We ran r²SCAN on AuPd4Mg3 in #47 and found that its Im ε_inter at ħω = 0.5 eV is 79, its Im ε_inter at ħω = 0.75 eV is 37, its Im ε_inter at ħω = 1 eV is 24, its Im ε_inter at ħω = 1.25 eV is 25, its Im ε_inter at ħω = 1.5 eV is 20 and its Im ε_inter at ħω = 2 eV is 15.
When CuBiLi4O6 in #5 is calculated with r²SCAN, the magnetization M is 0.0 μB per atom.
When Bi3Ti7 in #12 is calculated with r²SCAN, the titanium 3d occupation number per atom is 3.0, the normalized first moment of the occupied Ti 3d projected density of states about E_F is -1.33 eV, the bismuth 6s occupation number per atom is 1.6, the normalized first moment of the occupied Bi 6s projected density of states about E_F is -12.01 eV, the bismuth 6p occupation number per atom is 3.8 and the normalized first moment of the occupied Bi 6p projected density of states about E_F is -3.88 eV.
We ran r²SCAN+U on Ni2YbF8 in #5 and found that its average Bader volume per Yb atom is 12.1 Å³, its average Bader volume per Ni atom is 8.1 Å³ and its average Bader volume per F atom is 12.5 Å³.
We ran r²SCAN+rVV10 on HfInAgTe3 in #63 and found that its cell volume per atom is 28 Å³/atom.
When ZnC4O4·2H2O in #15 is calculated with r²SCAN, the closest H–O contact distance is 0.98 Å, the distance between nearest carbon atoms is 1.21 Å, the closest C–O contact distance is 1.25 Å and the closest Zn–O contact distance is 2.05 Å.
We ran r²SCAN on AlCu3Sc2 in #194 (remark: metallic, and in good metals electrons carry most of the heat) and found that its Pugh's ductility index (B/G) is 1.96, its longitudinal sound velocity is 5.81 km s⁻¹, its transverse sound velocity is 3.20 km s⁻¹, its average acoustic velocity is 3.57 km s⁻¹, its T_D is 427 K and its minimum lattice thermal conductivity κ_min is 1.1 W/m·K.
We ran r²SCAN on VTi4N4 in #87 and found that its real dielectric function ε_1(633 nm) is -7.5 and its ε_2 at 633 nm is 22.
When Cr2VC in #63 is calculated with r²SCAN, the small-sphere absorption in water over the 400–700 nm range is 9.8 μm²/μm³ and the small-sphere absorption in water over the 700–1350 nm range is 3.6 μm²/μm³.
When Cu2Pd2Ce2LaSi4 in #71 is calculated with r²SCAN, the electronic density of states at the Fermi level N(E_F) is 0.78 per eV per atom.
When RhCo2Zr5 in #140 is calculated with r²SCAN, the plasma energy is 2.36 eV, the RMS Fermi velocity is 2.03 ×10⁵ m/s, the bulk resistivity × electron mean free path is 19.4 ×10⁻¹⁶ Ω m², the plasma frequency along the direction where it is lowest is 2.35 eV, the max. plasma freq. is 2.38 eV and the resistivity–mean free path product along the best axis is 18.8 ×10⁻¹⁶ Ω m².
We ran r²SCAN on AgPd2Sc2 in #15 and found that its CIELAB lightness L* is 73, its redness (a*) is 2, its b* value is 5 and its C* value in CIELAB color space is 6.
When SnAl2Sr3Si in #44 is calculated with r²SCAN, the aluminum 3p occupation number per atom is 2.6, the normalized first moment of the occupied Al 3p projected density of states about E_F is -2.55 eV, the tin 5s occupation number per atom is 1.5, the normalized first moment of the occupied Sn 5s projected density of states about E_F is -7.51 eV, the tin 5p occupation number per atom is 3.8 and the normalized first moment of the occupied Sn 5p projected density of states about E_F is -2.02 eV.
We ran r²SCAN+rVV10 on CmI3 in #148 and found that its energy separation to the next valence band of the same spin is 0.04 eV.
When Co3Ni4Pt2 in C2/m is calculated with r²SCAN, the electronic density of states at the Fermi level N(E_F) is 0.86 per eV per atom.
When SrBa2Na4As4 in #71 is calculated with r²SCAN+SOC, the spin-orbit-induced spin splitting in the valence band is 0.00 meV, the valence-band spin-splitting constant is 0.00 eV Å, the energy separation of the spin-split conduction bands is 0.00 meV and the coefficient α of the linear-in-k spin splitting in the conduction band is 0.00 eV Å.